Computed values

Crystal & Space group & Functional & Result \\
\hline
Li4AlRhO6 & C2 & r2SCAN & nearest neighbours (Al–O) 1.91 Å; nearest neighbours (Rh–O) 1.95 Å; nearest neighbours (Li–O) 2.02 Å \\
LaPdSb2 & P4/nmm & r²SCAN+rVV10 & nearest neighbours (Pd–Sb) 2.68 Å; nearest neighbours (Sb–Sb) 3.18 Å; nearest neighbours (La–Sb) 3.35 Å \\
TiRhPdGa & F-43m & r2SCAN & nearest neighbours (Rh–Ga) 2.66 Å; nearest neighbours (Ti–Pd) 2.66 Å; nearest neighbours (Ti–Rh) 2.66 Å \\
C₇H₅ClN₂O₃ & P2₁/c & r²SCAN+rVV10 & nearest neighbours (H–N) 1.01 Å; nearest neighbours (C–H) 1.08 Å; nearest neighbours (O–N) 1.22 Å; nearest neighbours (C–O) 1.24 Å; nearest neighbours (C–C) 1.38 Å; nearest neighbours (C–Cl) 1.71 Å \\
Ti₄Cr₂Al₃C₃ & C2/c & r2SCAN & nearest neighbours (Cr–C) 2.00 Å; nearest neighbours (Ti–C) 2.08 Å; nearest neighbours (Al–Al) 2.75 Å \\
Sc₆RuP₂ & P-62m & r2SCAN & nearest neighbours (Sc–Ru) 2.65 Å; nearest neighbours (Sc–P) 2.74 Å \\
Cs₂Rb₂CdP₂ & R-3m & r²SCAN+rVV10 & nearest neighbours (Cd–P) 2.39 Å; nearest neighbours (Cs–P) 3.54 Å; nearest neighbours (Rb–P) 3.56 Å \\
ZnCrO4 & P21/c & r2SCAN & nearest neighbours (Cr–O) 1.63 Å; nearest neighbours (Zn–O) 1.97 Å \\
Mg₂HfTaN₄ & P2/m & r2SCAN & nearest neighbours (Ta–N) 2.14 Å; nearest neighbours (Hf–N) 2.19 Å; nearest neighbours (Mg–N) 2.21 Å \\
Y₃CrS₆ & Pnnm & r2SCAN & nearest neighbours (Cr–S) 2.35 Å; nearest neighbours (Y–S) 2.72 Å \\
Ti2CCl2 & R-3m & r²SCAN+rVV10 & nearest neighbours (Ti–C) 2.15 Å; nearest neighbours (Ti–Cl) 2.50 Å \\
Y₂Ta₄In₃C₃ & C2/c & r2SCAN & nearest neighbours (Ta–C) 2.15 Å; nearest neighbours (Y–C) 2.51 Å; nearest neighbours (In–In) 2.92 Å \\
YCo₂As₂ & I4/mmm & r2SCAN & nearest neighbours (Co–As) 2.31 Å; nearest neighbours (Y–As) 3.11 Å \\
GdZn & Pm-3m & r2SCAN & nearest neighbours (Gd–Zn) 3.10 Å \\
Ta₃WRu & Cmcm & r2SCAN & nearest neighbours (Ta–Ru) 2.74 Å; nearest neighbours (Ta–W) 2.75 Å \\
KPaOS2 & P4/mmm & r2SCAN & nearest neighbours (Pa–O) 2.10 Å; nearest neighbours (Pa–S) 2.68 Å; nearest neighbours (K–S) 3.40 Å \\
RbTc(PO₄)₂ & C2/m & r2SCAN & nearest neighbours (P–O) 1.48 Å; nearest neighbours (Tc–O) 1.93 Å; nearest neighbours (Rb–O) 2.95 Å \\
C₆H₆AsBrO₃ & P2₁/c & r²SCAN+rVV10 & nearest neighbours (H–O) 1.01 Å; nearest neighbours (C–H) 1.08 Å; nearest neighbours (C–C) 1.39 Å; nearest neighbours (As–O) 1.66 Å; nearest neighbours (C–Br) 1.90 Å \\
Sr2MgIn7 & P-4m2 & r2SCAN & nearest neighbours (In–In) 2.79 Å; nearest neighbours (Mg–In) 2.93 Å; nearest neighbours (Sr–In) 3.65 Å \\
YBS3 & P21/c & r2SCAN & nearest neighbours (B–S) 1.80 Å; nearest neighbours (Y–S) 2.77 Å \\
CsTlSe & P4/nmm & r²SCAN+rVV10 & nearest neighbours (Tl–Se) 3.24 Å; nearest neighbours (Cs–Se) 3.60 Å \\
C₈H₁₂N₂O₄ & P-1 & r²SCAN+rVV10 & nearest neighbours (H–O) 1.02 Å; nearest neighbours (C–H) 1.08 Å; nearest neighbours (C–O) 1.22 Å; nearest neighbours (C–N) 1.33 Å \\
Ba₂Mg₆In & C2/m & r2SCAN & nearest neighbours (Mg–In) 2.90 Å; nearest neighbours (Mg–Mg) 2.97 Å; nearest neighbours (Ba–Mg) 3.65 Å \\
Mn₅Rh₆Sb & Immm & r2SCAN & nearest neighbours (Mn–Rh) 2.61 Å; nearest neighbours (Rh–Sb) 2.66 Å \\